DFT results

With r²SCAN, we obtain for Hf1 La1 O6 Sr1 Y1 (space group P2_1, no. 4) a mean atomic volume of 14 Å³/atom.
With r²SCAN, we obtain for the (10-12) surface of V3W2B4C3 (space group P-6m2) an E_surf of 2.8 J m⁻².
With r²SCAN, we obtain for NaSr8Ta3O15 (space group P63/m) a density of 5.66 g/cm3 and a cohesion energy of 6.04 eV per atom.
With r²SCAN, we obtain for C2 N7 Nb1 Ta2 Zr6 (space group R3m, no. 160) a density of 8.89 g/cm3, an energy above the convex hull of competing phases of 41 meV per atom, a cohesion energy of 7.41 eV per atom and a DOS(EF) of 0.27 per eV per atom.
With an optimally tuned hybrid with spin-orbit coupling, we obtain for zircon-type YVO4 a computed energy band gap of 5.2 eV. As measured, YVO4 (I41/amd) has an optical gap of 4.0 eV (approximate absorption edge).
Calculations on B3 Ba1 Ir5 (space group P1, no. 1) with r²SCAN yield a density of 13.37 g/cm3, an energy above the convex hull of competing phases of 121 meV per atom, a cohesion energy of 6.54 eV per atom and a DOS(EF) of 0.61 per eV per atom.
Calculations on Bi1 O6 Sn1 Y1 (space group P2_1/c, no. 14) with r²SCAN+rVV10 yield a density of 7.37 g/cm3, an energy above the convex hull of competing phases of 50 meV per atom and a cohesion energy of 5.18 eV per atom.
Calculations on Co1 Fe1 Ga2 (space group P4/mmm, no. 123) with r²SCAN (remark: the magnetic order is undecided) yield a max. atomic moment of 2.37 μB, a saturation magnetisation μ_0M_s of 0.00 T, a magnitude of the spin polarization at the Fermi level of 0.00 % and an energy advantage of parallel spin alignment over the best alternative arrangement of -1 meV per magnetic atom.